zinc-blende CdTe [F-43m], I on Te's site next to a vacancy of Cd, charge -1, atom: I with 3 Cd at 2.98 Å, part of the defect by PBEsol ΔSCF on r2SCAN geometries (remark: such values missed their lab check, which had only other elements) → I 3d BE shift referenced to the iodine-on-tellurium defect with charge +1 -0.68 eV